{"compound": "Ni2B6O11", "space_group": "C2", "method": "r2SCAN+U", "bulk modulus [GPa]": 205}
{"compound": "Pt7In", "space_group": "Fm-3m", "method": "r2SCAN meta-GGA", "bulk modulus [GPa]": 244}
{"compound": "GdYbAl6", "space_group": "I4mm", "method": "r2SCAN meta-GGA", "bulk modulus [GPa]": 72}
{"compound": "NaMnO2", "space_group": "Pnma", "method": "r2SCAN+U", "bulk modulus [GPa]": 79}
{"compound": "RbRh2Sb2", "space_group": "I4/mmm", "method": "r2SCAN meta-GGA", "bulk modulus [GPa]": 40}
{"compound": "NiO2", "space_group": "P6_3mc", "method": "r2SCAN+rVV10", "bulk modulus [GPa]": 86}
{"compound": "V2CN", "space_group": "P4/mmm", "system": "spin polarization neglected", "method": "r2SCAN meta-GGA", "bulk modulus [GPa]": 331}
{"compound": "DyMg7", "space_group": "Cmcm", "method": "GGA-PBE", "bulk modulus [GPa]": 38}
{"compound": "KTl2VO4", "space_group": "P-1", "method": "r2SCAN+rVV10", "bulk modulus [GPa]": 21}
{"compound": "Ba2V5O9", "space_group": "P4/mmm", "method": "GGA-PBE", "bulk modulus [GPa]": 183}
{"compound": "Zr2SiOS2", "space_group": "P4/nmm", "method": "GGA-PBE", "bulk modulus [GPa]": 142}
{"compound": "CuH", "space_group": "F-43m", "system": "no spin", "observed": "CuH (P63mc): bulk modulus = 72.5 GPa (298 K, DAC XRD compression)", "method": "r2SCAN+rVV10", "bulk modulus [GPa]": 124}
{"compound": "La2CuGa3", "space_group": "P6/mmm", "method": "r2SCAN+rVV10", "bulk modulus [GPa]": 73}
{"compound": "K2Ti5O8N2", "space_group": "Cm", "method": "r2SCAN+rVV10", "bulk modulus [GPa]": 90}
{"compound": "V2Mo2O11", "space_group": "P-1", "method": "r2SCAN+rVV10", "bulk modulus [GPa]": 99}
{"compound": "RuRh2AgZn4", "space_group": "I4/mmm", "method": "r2SCAN meta-GGA", "bulk modulus [GPa]": 178}
{"compound": "CoAl3O6", "space_group": "R-3", "method": "r2SCAN+U", "bulk modulus [GPa]": 259}
{"compound": "EuZnSi", "space_group": "P6_3/mmc", "method": "r2SCAN meta-GGA", "bulk modulus [GPa]": 60}
{"compound": "ordered Rb1.5Na0.5O", "space_group": "Ibam", "method": "r2SCAN+rVV10", "bulk modulus [GPa]": 30}
{"compound": "A15 V3Co", "method": "GGA-PBE", "bulk modulus [GPa]": 212}
{"compound": "VMo4AlC4", "space_group": "R3m", "system": "no spin", "method": "r2SCAN meta-GGA", "bulk modulus [GPa]": 276}
{"compound": "ScAgSn", "space_group": "F-43m", "method": "r2SCAN meta-GGA", "bulk modulus [GPa]": 85}
{"compound": "Sc3SnB", "space_group": "Pm-3m", "method": "GGA-PBE", "bulk modulus [GPa]": 83}
{"compound": "ScCu4Al", "space_group": "F-43m", "method": "r2SCAN meta-GGA", "bulk modulus [GPa]": 135}